Calculated properties

Calculations on the gas-phase ion-pair formation e⁻ + AlH(NMe2)2 → Al(NMe2)2⁺ + H⁻ + e⁻ with PBE0-D3(BJ)//ωB97X-D3(BJ) (remark: not checked against measurements) yield a thermochemical threshold energy at 0 K of 9.29 eV. With r2SCAN, we obtain for a Zn atom (bonded to 4 O; 3.56 Å from the defect) at an O vacancy (charge +2; the missing O was bonded to 1 In and 3 Zn; nearest metals Zn at 2.0 Å, Zn at 2.0 Å, Zn at 2.3 Å, In at 2.4 Å and In at 3.3 Å) in amorphous oxide with a metal composition of In:Ga:Zn = 1:1:2 (remark: such values missed their lab check; a learned potential made the glass; includes a lasting rearrangement of the glass) a quadrupole coupling C_Q of ⁶⁷Zn of 12.8 MHz and a field-gradient asymmetry η of 0.84.